Crystal	Space group	Case	Functional	E_surf [J m-2]
In₂La₃	Immm	(010)-oriented surface, 7.4-Å-thick slab	MACE-MPA-0 (machine-learned potential)	0.8
Al2NP	Pmc21	(110) surface, 12.0 Å film	PET-OMAD-S+D3(BJ) (machine-learned potential)	1.3